Computed values

Si₂=Se• centre in place of the Si₂=N• dangling bond near the interface of Si₃N₄ on the polar faces of GaN, 5.4 Å from the Ga-face GaN (0001) interface (interface 1) into the amorphous Si₃N₄; HSE06 hybrid DFT (remark: one site in one model); net spin moment (charge state +1) 1 μB; length of the Se atom's shortest bond, to Si (charge state +1) 2.264 Å; intrinsic atomic orbital (IAO) charge of the Se atom (charge state +1) 0.02 e; largest Hirshfeld spin of one atom, on Se (charge state +1) 0.54 μB
α-Al₂O₃, complex formed by Cl incorporated on the O sublattice and Mg incorporated on the Al sublattice, charge +1, spin 1/2, about C1 symmetry, nucleus: Al with 5 O at 1.77 to 2.02 Å and 1 Cl at 2.26 Å, 2.02 Å from the atom with the most spin; DD-PBE0 on HSE06 geometries (remark: this charge is never the stable one; the sign means little, as η is near 1); quadrupole coupling eQVzz/h of ²⁷Al -5.81 MHz
8-formula-unit BaZrO₃ perovskite supercell with 1 Ga substituted for Zr and 1 F for O, 0 K clamped monodomain response, lowest-energy atomic arrangement found, zero-stress geometry in P1, axes a_pc ≤ b_pc ≤ c_pc; GGA-PBEsol (remark: not checked against measurements; functionals disagree on whether it's polar; the cell is polar, so this may be a frozen ferroelectric's response; its symmetry isn't settled); permittivity between fields of ±1 MV/cm (along c) 50.5; polarization induced by 1 MV/cm (along c, in the stiffer sense) 4.35 μC/cm²; energy density stored at 1 MV/cm (along c, in the stiffer sense) 2.18 J/cm³; polarization induced by 1 MV/cm (along c, in the softer sense) 4.41 μC/cm²; energy density stored at 1 MV/cm (along c, in the softer sense) 2.21 J/cm³
dissociation of adsorbed NH₃ to adsorbed NH₂ and H on Mo(110) with 2.3 preadsorbed acetylacetonate ligands per nm², 1.75 nm² cell, acac: acetylacetonate; optB88-vdW//rev-vdW-DF2 (remark: the same calculation in rev-vdW-DF2 missed its lab check on clean surfaces' barriers; the layer has a lower arrangement that the search missed; any barrier to entering the layer is left out); energy of the transition state relative to the gas-phase reactant -0.06 eV